{"compound": "Mo2PrSi2C", "space_group": "#123", "method": "r2SCAN meta-GGA", "V_zz at the Mo nucleus [×10²¹ V/m²]": 17.5, "molybdenum electric field gradient (EFG) asymmetry parameter": 0.50, "absolute value of eQV_zz/h at the molybdenum nucleus [MHz]": 9.32, "highest zero-field quadrupole resonance frequency of the Mo nuclei [MHz]": 2.68, "V_zz at the Si nucleus [×10²¹ V/m²]": 1.36, "silicon electric field gradient (EFG) asymmetry parameter": 0.00}
{"compound": "Mn5Sr5O13", "space_group": "#83", "method": "r2SCAN+U", "Pugh ratio (K/G)": 1.55, "longitudinal acoustic velocity [km/s]": 6.80, "transverse acoustic velocity [km/s]": 4.00, "mean sound speed [km/s]": 4.44, "Debye temperature T_D [K]": 572, "glass limit of κ_lat [W m-1 K-1]": 1.5}
{"compound": "C30H28B2N2O4", "space_group": "#2", "method": "r2SCAN+rVV10", "formation energy per atom [eV per atom]": -0.20}
{"compound": "CH3EuO7S", "space_group": "#78", "method": "r2SCAN+rVV10 shifted to the HSE06 gap", "n_o(589 nm)": 1.88, "real part of the refractive index for E ∥ c at 589 nm": 1.82}
{"compound": "GaMoNb3", "space_group": "#74", "method": "r2SCAN meta-GGA", "average volume per atom [Å³/atom]": 16.9}
{"compound": "W4NdNa5O16", "space_group": "#88", "method": "r2SCAN meta-GGA", "shear modulus [GPa]": 21.9, "E [GPa]": 57.9, "lateral contraction ratio ν": 0.32, "density ρ [g/cm^3]": 5.45, "B [GPa]": 53.5, "universal anisotropy": 0.16, "experiment": "density = 5.43 g/cm³ (tetragonal, from lattice constants)"}
{"compound": "Al3MgLa5", "space_group": "#193", "method": "r2SCAN meta-GGA", "V_zz at the Mg nucleus [×10²¹ V/m²]": -0.15, "magnesium electric field gradient (EFG) asymmetry parameter": 0.00, "absolute value of eQV_zz/h at the magnesium nucleus [MHz]": 0.726, "highest zero-field quadrupole resonance frequency of the Mg nuclei [MHz]": 0.218, "V_zz at the Al nucleus [×10²¹ V/m²]": 0.95, "aluminum electric field gradient (EFG) asymmetry parameter": 0.30}
{"compound": "C8H11Cl2CuN2", "space_group": "#2", "method": "r2SCAN meta-GGA", "E_g (r2SCAN, no SOC) [eV]": 2.19}
{"compound": "AuPdTiMg", "space_group": "#216", "method": "r2SCAN meta-GGA", "DOS at E_F with SOC [per eV per atom]": 0.76}
{"compound": "AlPTe4", "space_group": "#112", "method": "r2SCAN+rVV10", "shear modulus [GPa]": 7.7, "E [GPa]": 20.4, "lateral contraction ratio ν": 0.31, "density ρ [g/cm^3]": 4.53, "B [GPa]": 18.1, "universal anisotropy": 4.7}
{"compound": "PdZnMgF6", "space_group": "#163", "method": "r2SCAN meta-GGA", "n-type DOS effective mass [m_e]": 30, "electron effective density of states (Nc) at 300 K [cm^-3]": 4.1e+21, "gap to the next-higher conduction band in the same spin channel [eV]": 0.01, "m_h* [m_e]": 24, "valence-band density-of-states effective mass [m_e]": 28, "N_v at 300 K [cm^-3]": 3.8e+21}
{"compound": "Ga2Au5Cu4", "space_group": "#12", "method": "r2SCAN meta-GGA", "ρ × λ (worst axis) [×10⁻¹⁶ Ω m²]": 12.5}